Ba3Hg3Si2O8 (C2/m) / r2SCAN+rVV10 / volume per atom: 21 Å3/atom
ZnRuLu2 (P4/mmm, No. 123) / r²SCAN / density: 10.96 g/cm3 / E_hull (compound itself excluded from the hull): -19 meV atom⁻¹ / cohesive energy: 4.60 eV atom⁻¹ / density of states at the Fermi level: 0.56 per eV per atom